Cu2Ga3 (space group P-3m1, trigonal) (uniaxial strain ε = +2.25% along [0001]) was studied in HSE, where its theoretical VBM–CBM gap equals 0.00 eV.
Within HSE, RbMgAuSe2 (space group Cmme, orthorhombic) is found to have a theoretical VBM–CBM gap of 3.00 eV.
Within HISS, GdCoGe3 (space group Fmm2, orthorhombic) is found to have a theoretical VBM–CBM gap of 0.00 eV.
Within HLE17, InAl3PAs3 (space group P3m1, trigonal) is found to have a theoretical VBM–CBM gap of 1.43 eV.